Calculated properties

According to r2SCAN, an O atom (bonded to 1 In and 2 Zn; 3.96 Å from the defect) at interstitial H (charge -1; as a hydroxyl; nearest metals Zn at 2.4 Å, Zn at 2.5 Å, Zn at 2.6 Å, In at 3.1 Å and Ga at 3.3 Å) in low-density a-InGaZnO4 model with ρ = 5.24 g·cm⁻³ (remark: not checked against measurements; a learned potential made the glass; metals trap two of the electrons, and in HSE06 such forms are almost never as stable as charge +1; includes a lasting rearrangement of the glass; without the cell's charged background, about 0.2 eV higher per unit of positive charge; with the core hole its sign may differ) has an O 1s binding energy shift in the initial-state approximation, relative to the O mean in the pristine film of -0.78 eV and an initial-state O 1s core-level binding energy shift relative to the same atom in the defect-free structure of 0.16 eV.
According to DD-PBE0 on HSE06 geometries, an oxygen–hafnium divacancy (V_O–V_Hf) in polar orthorhombic hafnium oxide (space group Pca21) (charge -1, spin 1/2, on the O site with 3 Hf at a mean 2.10 Å, about C1 symmetry, nucleus: O with 3 Hf at 2.03 to 2.14 Å, 2.72 Å from the atom with the most spin) (remark: this charge is never the stable one; the electron may be partly the host's own) has an isotropic hyperfine parameter a for ¹⁷O of -3.68 MHz, a uniaxial hyperfine constant b of the oxygen-17 nucleus (A∥ = a + 2b) of -2.99 MHz, a ¹⁷O NQCC of 2.23 MHz and a ∫(ρ↑ − ρ↓) dV over the atom's Voronoi cell of 0.015 electrons.